## wurtzite BeO [P63mc, No. 186], point defect Li_Be
r2SCAN with HSE06 band edges + a polaron self-interaction correction results
remark: this method missed its lab check on levels
zero phonon line (electron capture at charge 0): 7.71 eV
relaxation energy (electron capture at charge 0): 1.35 eV
mean phonon energy (electron capture at charge 0): 107 meV
lower bound on the Huang Rhys factor (electron capture at charge 0): 12.6
classical barrier to nonradiative capture (electron capture at charge 0): 7.53 eV
emission width at 300 K (electron capture at charge 0): 0.91 eV

## GeSi3 [P-4m2, No. 115], point defect Fe_i, an ordered alloy
HSE results
remark: a lower state may be missing; this method missed its lab check on levels
zero phonon line (hole capture at charge 0): 0.67 eV

## monoclinic ZrO2 [P21/c], Ba on Zr's site
r2SCAN with HSE06 band edges + a polaron self-interaction correction results
zero phonon line (electron capture at charge -1): 3.61 eV
relaxation energy (electron capture at charge -1): 1.28 eV
mean phonon energy (electron capture at charge -1): 71 meV
lower bound on the Huang Rhys factor (electron capture at charge -1): 18.2
classical barrier to nonradiative capture (electron capture at charge -1): 1.05 eV
emission width at 300 K (electron capture at charge -1): 0.76 eV

## MgO [Fm-3m], Se on O's site
HSE results
zero phonon line (electron capture at charge +1): 5.49 eV
relaxation energy (electron capture at charge +1): 0.98 eV
mean phonon energy (electron capture at charge +1): 72 meV
lower bound on the Huang Rhys factor (electron capture at charge +1): 13.6
classical barrier to nonradiative capture (electron capture at charge +1): 5.17 eV
emission peak if radiative (electron capture at charge +1): 4.51 eV

## Al7ScN8 [Cm, No. 8], point defect Si_i, an ordered alloy
DD-RSH-CAM results
remark: a lower state may be missing; the guest may have taken a host atom's site; a charge may not be stable; this method missed its lab check on levels
zero phonon line (hole capture at charge +3): 3.01 eV
relaxation energy (hole capture at charge +3): 0.86 eV
mean phonon energy (hole capture at charge +3): 80 meV
lower bound on the Huang Rhys factor (hole capture at charge +3): 10.8
classical barrier to nonradiative capture (hole capture at charge +3): 1.33 eV
emission peak if radiative (hole capture at charge +3): 2.14 eV

## diamond (C), point defect Fe_i
r2SCAN with HSE06 band edges results
remark: a lower state may be missing
zero phonon line (hole capture at charge -1): 3.52 eV
relaxation energy (hole capture at charge -1): 0.12 eV
mean phonon energy (hole capture at charge -1): 108 meV
lower bound on the Huang Rhys factor (hole capture at charge -1): 1.1
classical barrier to nonradiative capture (hole capture at charge -1): 24.53 eV
emission width at 300 K (hole capture at charge -1): 0.27 eV

## β-Si3N4 [P63/m], interstitial Pt
HSE results
remark: a lower state may be missing; this method missed its lab check on levels
zero phonon line (electron capture at charge +1): 3.92 eV
relaxation energy (electron capture at charge +1): 1.41 eV
mean phonon energy (electron capture at charge +1): 55 meV
classical barrier to nonradiative capture (electron capture at charge +1): 1.12 eV
emission peak if radiative (electron capture at charge +1): 2.51 eV
emission width at 300 K (electron capture at charge +1): 0.74 eV

## indium gallium zinc oxide [R3m, rhombohedral], substitutional K impurity at the Zn site
DD-RSH-CAM results
remark: a lower state may be missing; this method missed its lab check on levels
zero phonon line (electron capture at charge 0): 2.42 eV
relaxation energy (electron capture at charge 0): 1.30 eV
mean phonon energy (electron capture at charge 0): 45 meV
lower bound on the Huang Rhys factor (electron capture at charge 0): 28.9
classical barrier to nonradiative capture (electron capture at charge 0): 0.24 eV
emission peak if radiative (electron capture at charge 0): 1.12 eV

## Al7BN8 [Cm, No. 8], point defect Sb_Al, an ordered alloy, on the 4b site with 4 N neighbours at a mean 1.90 Å
HSE results
remark: a charge may not be stable
zero phonon line (hole capture at charge +1): 2.76 eV
relaxation energy (hole capture at charge +1): 1.35 eV
mean phonon energy (hole capture at charge +1): 70 meV
lower bound on the Huang Rhys factor (hole capture at charge +1): 19.3
classical barrier to nonradiative capture (hole capture at charge +1): 0.37 eV
emission peak if radiative (hole capture at charge +1): 1.41 eV

## zinc-blende InP [F-43m], interstitial Pt
r2SCAN+rVV10 with HSE06 band edges results
remark: a lower state may be missing
zero phonon line (electron capture at charge +1): 0.95 eV
relaxation energy (electron capture at charge +1): 0.17 eV
mean phonon energy (electron capture at charge +1): 26 meV
lower bound on the Huang Rhys factor (electron capture at charge +1): 6.7
classical barrier to nonradiative capture (electron capture at charge +1): 0.87 eV
emission width at 300 K (electron capture at charge +1): 0.23 eV

## tetragonal BaTiO3 [P4mm], interstitial Cu
r2SCAN with HSE06 band edges results
remark: the perfect host is probably unstable at 0 K; a lower state may be missing
zero phonon line (electron capture at charge +3): 2.05 eV
relaxation energy (electron capture at charge +3): 0.97 eV
mean phonon energy (electron capture at charge +3): 76 meV
lower bound on the Huang Rhys factor (electron capture at charge +3): 12.8
classical barrier to nonradiative capture (electron capture at charge +3): 0.30 eV
emission width at 300 K (electron capture at charge +3): 0.67 eV

## α-quartz SiO2 [P3221], Ag on Si's site
HSE results
zero phonon line (hole capture at charge -2): 4.37 eV
relaxation energy (hole capture at charge -2): 0.95 eV
mean phonon energy (hole capture at charge -2): 92 meV
lower bound on the Huang Rhys factor (hole capture at charge -2): 10.4
classical barrier to nonradiative capture (hole capture at charge -2): 3.05 eV
emission peak if radiative (hole capture at charge -2): 3.41 eV

## monoclinic HfO2, point defect Re_Hf
r2SCAN with HSE06 band edges results
zero phonon line (hole capture at charge 0): 2.93 eV
relaxation energy (hole capture at charge 0): 1.30 eV
mean phonon energy (hole capture at charge 0): 50 meV
lower bound on the Huang Rhys factor (hole capture at charge 0): 25.8
classical barrier to nonradiative capture (hole capture at charge 0): 0.51 eV
emission width at 300 K (hole capture at charge 0): 0.70 eV

## wurtzite CdS [P63mc, No. 186], point defect N_i
HSE results
remark: a lower state may be missing; this method missed its lab check on levels
zero phonon line (hole capture at charge 0): 1.36 eV
relaxation energy (hole capture at charge 0): 0.82 eV
mean phonon energy (hole capture at charge 0): 54 meV
classical barrier to nonradiative capture (hole capture at charge 0): 0.09 eV

## ferroelectric TaLiO3 [R3c, No. 161], point defect La_Ta
r2SCAN with HSE06 band edges results
zero phonon line (electron capture at charge +2): 3.78 eV
relaxation energy (electron capture at charge +2): 3.34 eV
mean phonon energy (electron capture at charge +2): 42 meV
lower bound on the Huang Rhys factor (electron capture at charge +2): 80.4
classical barrier to nonradiative capture (electron capture at charge +2): 0.01 eV

## h-BN [P63/mmc, No. 194], point defect O_i
DD-RSH-CAM results
remark: a lower state may be missing; this method missed its lab check on levels
zero phonon line (electron capture at charge 0): 3.41 eV
relaxation energy (electron capture at charge 0): 3.22 eV
mean phonon energy (electron capture at charge 0): 55 meV
lower bound on the Huang Rhys factor (electron capture at charge 0): 58.7
classical barrier to nonradiative capture (electron capture at charge 0): 0.00 eV

## zinc-blende GaAs, point defect C_Ga
DD-RSH-CAM results
remark: this method missed its lab check on levels
zero phonon line (hole capture at charge 0): 1.02 eV
relaxation energy (hole capture at charge 0): 0.19 eV
mean phonon energy (hole capture at charge 0): 26 meV
lower bound on the Huang Rhys factor (hole capture at charge 0): 7.3
classical barrier to nonradiative capture (hole capture at charge 0): 0.88 eV
emission peak if radiative (hole capture at charge 0): 0.82 eV

## hexagonal La2O3 [P-3m1, No. 164], point defect Se_O, on the 1a site with 6 La + 6 O neighbours at a mean 2.94 Å
HSE results
remark: not converged with the cell's size
zero phonon line (hole capture at charge -1): 4.93 eV
relaxation energy (hole capture at charge -1): 0.92 eV
mean phonon energy (hole capture at charge -1): 52 meV
lower bound on the Huang Rhys factor (hole capture at charge -1): 17.9
classical barrier to nonradiative capture (hole capture at charge -1): 4.34 eV
emission peak if radiative (hole capture at charge -1): 4.01 eV

## zinc-blende GeSi [F-43m], interstitial Zn
DD-RSH-CAM results
remark: a lower state may be missing; this method missed its lab check on levels
zero phonon line (hole capture at charge 0): 0.53 eV
relaxation energy (hole capture at charge 0): 0.04 eV
emission peak if radiative (hole capture at charge 0): 0.49 eV
emission width at 300 K (hole capture at charge 0): 0.11 eV

## 3C-SiC [F-43m, No. 216], point defect Rh_Si
HSE results
remark: a lower state may be missing
zero phonon line (hole capture at charge 0): 1.69 eV
relaxation energy (hole capture at charge 0): 0.28 eV
mean phonon energy (hole capture at charge 0): 84 meV
lower bound on the Huang Rhys factor (hole capture at charge 0): 3.4
classical barrier to nonradiative capture (hole capture at charge 0): 1.74 eV
emission peak if radiative (hole capture at charge 0): 1.40 eV

## B-Ta2O5, point defect Gd_Ta
DD-RSH-CAM results
zero phonon line (electron capture at charge -1): 3.58 eV
relaxation energy (electron capture at charge -1): 1.77 eV
mean phonon energy (electron capture at charge -1): 51 meV
lower bound on the Huang Rhys factor (electron capture at charge -1): 34.8
classical barrier to nonradiative capture (electron capture at charge -1): 0.46 eV
emission peak if radiative (electron capture at charge -1): 1.81 eV

## Al7InN8 [Cm, No. 8], point defect Fe_i, an ordered alloy
r2SCAN with HSE06 band edges results
remark: a lower state may be missing
zero phonon line (hole capture at charge 0): 3.43 eV
relaxation energy (hole capture at charge 0): 0.66 eV
emission width at 300 K (hole capture at charge 0): 0.56 eV

## tetragonal TiPbO3, point defect Mg_i
r2SCAN with HSE06 band edges results
remark: a lower state may be missing
zero phonon line (hole capture at charge +1): 2.83 eV
relaxation energy (hole capture at charge +1): 1.02 eV
mean phonon energy (hole capture at charge +1): 82 meV
lower bound on the Huang Rhys factor (hole capture at charge +1): 12.4
classical barrier to nonradiative capture (hole capture at charge +1): 0.81 eV
emission width at 300 K (hole capture at charge +1): 0.71 eV

## YAG (Al5Y3O12) [Ia-3d, No. 230], point defect Si_Y
DD-RSH-CAM results
remark: a charge may not be stable; this method missed its lab check on levels
zero phonon line (hole capture at charge 0): 5.84 eV
relaxation energy (hole capture at charge 0): 2.86 eV
mean phonon energy (hole capture at charge 0): 47 meV
lower bound on the Huang Rhys factor (hole capture at charge 0): 60.7
classical barrier to nonradiative capture (hole capture at charge 0): 0.78 eV
emission peak if radiative (hole capture at charge 0): 2.98 eV